{"compound": "CrP2O8", "space_group": "C2/c", "method": "r2SCAN", "μ0M [T]": 0.17}
{"compound": "Al₃Mn₈Hf", "space_group": "No. 156", "method": "r2SCAN", "Fermi-level DOS projected onto Hf 5d orbitals (per eV per Hf atom)": 0.84, "Fermi-level DOS projected onto Mn 3d orbitals (per eV per Mn atom)": 0.69, "Fermi-level DOS projected onto Al 3p orbitals (per eV per Al atom)": 0.23}
{"compound": "CsCuHgCl4", "space_group": "P21/m", "method": "r²SCAN+rVV10", "calculated minimum direct energy gap [eV]": 1.33, "bandgap calculated with spin–orbit coupling (SOC) [eV]": 1.28}
{"compound": "CoNb₂Ge", "space_group": "No. 11", "method": "r2SCAN", "mean Bader effective charge QB of Nb [e]": 1.05, "mean Bader effective charge QB of Co [e]": -1.00, "mean Bader effective charge QB of Ge [e]": -1.11}
{"compound": "BiFrO₃", "space_group": "No. 148", "method": "r2SCAN", "electric field gradient Vzz at O [×10²¹ V/m²]": 9.92, "quadrupole asymmetry parameter for oxygen": 0.97, "absolute value of eQV_zz/h at the oxygen nucleus [MHz]": 6.14, "highest-frequency O NQR line [MHz]": 1.63}
{"compound": "La2Sn3", "space_group": "P4/mbm", "method": "r2SCAN", "Im ε_inter at ħω = 0.5 eV": 49, "Im ε_inter at ħω = 0.75 eV": 38, "Im ε_inter at ħω = 1 eV": 39, "Im ε_inter at ħω = 1.25 eV": 38, "Im ε_inter at ħω = 1.5 eV": 25, "Im ε_inter at ħω = 2 eV": 20}
{"compound": "TiFe12", "space_group": "I4/mmm", "method": "r2SCAN", "Ti atomic magnetic moment μ(Ti) [Bohr magnetons]": -1.38}
{"compound": "IrMo₂Ti₈", "space_group": "No. 12", "method": "r2SCAN", "C44 [GPa]": 53.6, "C55 [GPa]": 59.2, "C66 [GPa]": 64.2, "C15 [GPa]": -1.7, "C25 [GPa]": 9.4, "C35 [GPa]": 10.3}
{"compound": "Mg₃Si₂", "space_group": "No. 15", "method": "r2SCAN", "Im ε_inter at ħω = 0.5 eV": 21, "Im ε_inter at ħω = 0.75 eV": 21, "Im ε_inter at ħω = 1 eV": 18, "Im ε_inter at ħω = 1.25 eV": 15, "Im ε_inter at ħω = 1.5 eV": 17, "Im ε_inter at ħω = 2 eV": 38}
{"compound": "La2IrCu3", "space_group": "Fmmm", "system": "193Ir Mössbauer spectrum", "method": "r2SCAN", "Ir isomer shift relative to Ir metal [mm/s]": 1.97}
{"compound": "PbP₂O₆", "space_group": "No. 14", "method": "r2SCAN", "mean Bader effective charge QB of Pb [e]": 1.59, "mean Bader effective charge QB of P [e]": 3.87, "mean Bader effective charge QB of O [e]": -1.56}
{"compound": "Mg₂Ag₂TeO₆", "space_group": "No. 12", "method": "r2SCAN", "C11 [GPa]": 181, "C12 [GPa]": 51.6, "C13 [GPa]": 19.9, "C22 [GPa]": 183, "C23 [GPa]": 33.8, "C33 [GPa]": 237}
{"compound": "Pd₂MnF₈", "space_group": "No. 15", "method": "r²SCAN+U", "bulk/shear modulus ratio": 2.10, "longitudinal sound velocity [km s⁻¹]": 3.27, "sound velocity vT (shear mode) [km s⁻¹]": 1.76, "mean acoustic wave velocity [km s⁻¹]": 1.97, "Debye temperature [K]": 244, "lower limit of lattice thermal conductivity [W m-1 K-1]": 0.66}
{"compound": "PdCo₄Zr", "space_group": "No. 216", "method": "HSE06", "calculated band-gap energy [eV]": 0.00}
{"compound": "rocksalt GeS", "space_group": "No. 225", "method": "r2SCAN", "Ge 4s orbital occupancy per atom": 1.9, "occupied Ge 4s band center relative to the Fermi level [eV]": -7.71, "Ge 4p orbital occupancy per atom": 1.8, "S 3p orbital occupancy per atom": 4.5, "occupied S 3p band center relative to the Fermi level [eV]": -4.50}
{"compound": "Ga₉Fe₂", "space_group": "No. 14", "method": "r2SCAN", "Fermi-level DOS projected onto Fe 3d orbitals (per eV per Fe atom)": 0.71, "Fermi-level DOS projected onto Ga 4s orbitals (per eV per Ga atom)": 0.034, "Fermi-level DOS projected onto Ga 4p orbitals (per eV per Ga atom)": 0.15}